formula	symmetry	system	functional	remark	result
TaW3	Pm-3n	-	PBEsol	doubtful	DOS within ~0.2 eV of E_F 0.662 states/eV per atom
L12 Ni3Au	-	-	r2SCAN	-	DOS within ~0.2 eV of E_F 1.375 states/eV per atom; average Fermi velocity 2.566 10⁵ m/s; spin polarization near the Fermi level -78.60 %; arithmetic mean of the Voigt and Reuss shear moduli 71.35 GPa; Young's modulus (Voigt–Reuss–Hill average) 191.1 GPa; elastic stiffness constant C11 259.9 GPa
Mn3Al	Fm-3m, cubic	-	PBEsol	not the ground state	DOS within ~0.2 eV of E_F 1.453 states/eV per atom; average Fermi velocity 1.610 10⁵ m/s; spin polarization near the Fermi level 28.62 %; largest single-site spin moment (m_max) 0.891 μ_B
Ge2In2STe4	Cm	-	LDA	-	DOS within ~0.2 eV of E_F 0.349 states/eV per atom
PdAuAgBi	R-3m	at 20 GPa	PBEsol	-	DOS within ~0.2 eV of E_F 0.239 states/eV per atom
VNbC2	P-6m2, hexagonal	at 5 gigapascals	PBE	-	DOS within ~0.2 eV of E_F 0.765 states/eV per atom; average Fermi velocity 2.923 10⁵ m/s; spin polarization near the Fermi level 3.64 %; largest single-site spin moment (m_max) 0.487 μ_B
Hg2PI	P3m1, trigonal	fixed Cd2PI cell	LDA	-	DOS within ~0.2 eV of E_F 0.077 states/eV per atom
rutile NbO2	-	-	r2SCAN	-	DOS within ~0.2 eV of E_F 0.487 states/eV per atom
PtNi3Ge2Si2	Pm	-	PBE	-	DOS within ~0.2 eV of E_F 0.306 states/eV per atom
Ge4SSe2Te	Pmm2, orthorhombic	-	PBEsol	-	DOS within ~0.2 eV of E_F 0.018 states/eV per atom
InGaPSb	P3m1, trigonal	-	LDA	-	DOS within ~0.2 eV of E_F 0.167 states/eV per atom; average Fermi velocity 3.308 10⁵ m/s
SnSi4Ge5	R3m, rhombohedral	uniaxial strain ∥ [0001]: +0.8%	PBE	-	DOS within ~0.2 eV of E_F 0.071 states/eV per atom
Li2Co3Ni3C2	P-4m2, tetragonal	fixed Mg2Co3Ni3C2 cell	RPBE	-	DOS within ~0.2 eV of E_F 0.792 states/eV per atom; spin polarization near the Fermi level -40.92 %; largest single-site spin moment (m_max) 0.632 μ_B
LaRh3B	Pm-3m	-	PBE	-	DOS within ~0.2 eV of E_F 0.717 states/eV per atom
cubic perovskite BaPbO3	-	-	r2SCAN	doubtful	DOS within ~0.2 eV of E_F 0.084 states/eV per atom
HfTaC2	R-3m	+0.8% uniaxial strain along [1-100]	PBEsol	-	DOS within ~0.2 eV of E_F 0.279 states/eV per atom; average Fermi velocity 7.433 10⁵ m/s
NbSbF	R3m, rhombohedral	-	optB88-vdW	-	DOS within ~0.2 eV of E_F 0.457 states/eV per atom; average Fermi velocity 4.813 10⁵ m/s
ZrPt2NiSi4	Pm	-	r2SCAN	-	DOS within ~0.2 eV of E_F 0.489 states/eV per atom
Ti2SiGe	C2/m, monoclinic	-	WC	-	DOS within ~0.2 eV of E_F 0.562 states/eV per atom; average Fermi velocity 3.345 10⁵ m/s
Pb2TiMnO6	P4/mmm, tetragonal	+2% isotropic strain within the (001) plane	PBE	-	DOS within ~0.2 eV of E_F 0.195 states/eV per atom; spin polarization near the Fermi level 90.34 %; largest single-site spin moment (m_max) 2.785 μ_B; strain energy per atom 7.766 meV/atom; mean in-plane stress (negative in compression) 5.146 GPa
MgAl2O4	I4/mmm	-	PBEsol	doubtful	DOS within ~0.2 eV of E_F 0.036 states/eV per atom
Heusler LuAu2In	-	-	LDA (VWN)	-	DOS within ~0.2 eV of E_F 0.422 states/eV per atom; average Fermi velocity 9.036 10⁵ m/s
GeSi3C3Sn	P3m1, trigonal	uniaxial strain ∥ [1-100]: +0.5%	GFN1-xTB (tight binding)	-	DOS within ~0.2 eV of E_F 0.091 states/eV per atom; strain energy per atom 0.114 meV/atom; axial stress under uniaxial loading (tensile positive) 0.947 GPa
Co4HfNbSi4	Cmmm	+2.4% biaxial strain in the (010) plane	PBEsol	-	DOS within ~0.2 eV of E_F 0.631 states/eV per atom
L12 La3In	Pm-3m	-	LDA	-	DOS within ~0.2 eV of E_F 1.276 states/eV per atom; average Fermi velocity 3.398 10⁵ m/s; arithmetic mean of the Voigt and Reuss shear moduli 20.47 GPa; Young's modulus (Voigt–Reuss–Hill average) 53.40 GPa; elastic stiffness constant C11 64.67 GPa; elastic stiffness constant C12 35.95 GPa
Ge2Si2C	R3m, rhombohedral	-1% isotropic strain within the (0001) plane	PBE+D3(BJ)	-	DOS within ~0.2 eV of E_F 0.164 states/eV per atom
body-centered cubic Rb	-	-	rev-vdW-DF2	-	DOS within ~0.2 eV of E_F 0.885 states/eV per atom; average Fermi velocity 7.375 10⁵ m/s
TiMoSi2	Pmm2, orthorhombic	+1.5% isotropic strain within the (001) plane	LDA	-	DOS within ~0.2 eV of E_F 0.460 states/eV per atom; average Fermi velocity 5.315 10⁵ m/s; strain energy per atom 6.309 meV/atom; mean in-plane stress (negative in compression) 4.911 GPa
Ti2Nb2CN3	I4/mmm, tetragonal	applied [110]–[001] shear of +2.4%	LDA	-	DOS within ~0.2 eV of E_F 0.407 states/eV per atom; strain energy per atom 2.860 meV/atom; shear stress component 3.803 GPa
HfMoN2	P-6m2, hexagonal	at 5 gigapascals	r2SCAN	-	DOS within ~0.2 eV of E_F 0.246 states/eV per atom; average Fermi velocity 2.333 10⁵ m/s
MoNiSi	F-43m, cubic	-	PBE	-	DOS within ~0.2 eV of E_F 0.947 states/eV per atom; average Fermi velocity 1.996 10⁵ m/s; spin polarization near the Fermi level 23.61 %; largest single-site spin moment (m_max) 1.010 μ_B
ZrMoN2	P-6m2, hexagonal	-0.5% isotropic strain within the (0001) plane	LDA	-	DOS within ~0.2 eV of E_F 0.491 states/eV per atom; average Fermi velocity 2.663 10⁵ m/s